Computed values

CaYO(BO3) (Pnma), temp. 300 K by DFT-r2SCAN => κL 5.2 W m-1 K-1, monoisotopic lattice thermal conductivity 5.3 W m-1 K-1, phonon thermal conductivity for a grain size of 100 nm 3.8 W m-1 K-1, thermal diffusivity α (lattice only) 2.3 mm²/s, isochoric heat capacity Cv 2.26 MJ/(m³ K), heat-capacity-weighted anharmonic phonon linewidth as a percentage of frequency 1.6
SrCr2SnO6 (R3), temp. 600 K by r2SCAN+U => κL,a 5.0 W m-1 K-1, b-axis lattice thermal conductivity 5.0 W m-1 K-1, lattice part of the thermal conductivity along c 4.7 W m-1 K-1